Computed values

GeC2Sn3Si2 (P1, #1) by PBEsol+D3(BJ) (remark: doubtful: it includes the strain energy of another functional's geometry) => heat of formation 0.41 eV per atom
Ga4BNP4 (Cm, #8) by WC (remark: doubtful: it includes the strain energy of another functional's geometry) => heat of formation -0.31 eV per atom
Mg5Ag4Zn (P4/mmm) by HSE (remark: doubtful: it includes the strain energy of another functional's geometry) => heat of formation -0.20 eV per atom
AgZnInSe3 (Cm, #8) by BEEF-vdW (remark: doubtful: it includes the strain energy of another functional's geometry) => heat of formation -0.49 eV per atom
Zr3TaTe8 (R-3m), sheet, 1 layer by rVV10 => heat of formation -0.56 eV per atom
WV3Se8 (Cm, #8) by MACE-MPA-0 (machine-learned potential) (remark: doubtful: it includes the strain energy of another functional's geometry) => heat of formation -0.65 eV per atom
Cs2LiAgBr2Cl2 (Pmm2, #25) by rVV10 => heat of formation -1.69 eV per atom
Y2Sc6Sb7As (Imm2, #44) by SevenNet-l3i5 (machine-learned potential) => heat of formation -1.04 eV per atom
LaAuO (P4/nmm, #129) by HSE => heat of formation -2.27 eV per atom
Ti2CoIn (C2/m) by PET-OMat-S (machine-learned potential) => heat of formation -0.29 eV per atom
Ni3Au2Zn3 (P-4m2, #115) by r²SCAN => heat of formation -0.13 eV per atom
RbCoBiCl6 (P312, #149) by GGA-PBEsol => heat of formation -1.11 eV per atom
Ag6Ga4Al2Se5S7 (P1, #1) by r²SCAN => heat of formation -0.67 eV per atom
K2CdSnS4 (I-4) by vdW-DF2 (remark: doubtful: it includes the strain energy of another functional's geometry) => heat of formation -0.99 eV per atom
tin dioxide (SnO2) (P63/mmc, #194) by MS2 => heat of formation -1.33 eV per atom [experimental value: SnO2 (tetragonal, P42/mnm): formation enthalpy = -580.7 kJ/mol, or -2.006 eV/atom (298 K)]
BaCaO20 (I4/mmm) by r2SCAN+D3(BJ) => heat of formation -0.28 eV per atom
Mo2Rh12SnGe (I4/mmm) by GGA-PBEsol => heat of formation -0.29 eV per atom
InSiTe3 (C2/m, #12), sheet, layer count 1 by TM (remark: doubtful: it includes the strain energy of another functional's geometry) => heat of formation -0.20 eV per atom
PdNi2Zn3 (P4/mmm) by GAM (remark: doubtful: it includes the strain energy of another functional's geometry) => heat of formation -0.34 eV per atom
CaBi2O4 (C2/m) by r2SCAN+D3(BJ)-ATM => heat of formation -1.88 eV per atom
CaLaCo4As4 (P4/mmm, #123) by PET-OMat-S (machine-learned potential) => heat of formation -0.67 eV per atom
La3TiAlS7 (P63, #173) by r2SCAN+rVV10 (remark: doubtful: it includes the strain energy of another functional's geometry) => heat of formation -2.22 eV per atom
Ru4Pd4Sb3As (P-43m, #215) by MS-B86bl => heat of formation -0.11 eV per atom
Ag10Zn2AsP (I4/mmm, #139) by HSE => heat of formation 0.07 eV per atom